DFT results

Within SOGGA11, a neutral Cu-on-La antisite in LaCu2GaSn in P4/nmm (30-atom cell, from the pure elements) (remark: doubtful: it includes the strain energy of another functional's geometry) is found to have a ΔEf of 3.5 eV.

Within r2SCAN, cubic PdSr2Ba6 in No. 225 is found to have a lattice parameter a of 12.84 Å, a density of 3.469 g/cm3, an average nearest-neighbor distance ⟨dNN⟩ of 3.454 Å and a shortest interatomic distance of 3.144 Å.